formula & case & theory & remark & SD over samples of E_f,min + Em,LR, q = +2 [eV] \\
\hline
V_O in a-InGaZnO₄ (cooling rate 270 K/ps) & EF at the CBM, referenced to ½O₂ & HISS & a learned potential made the glass; not checked against measurements & 0.23 \\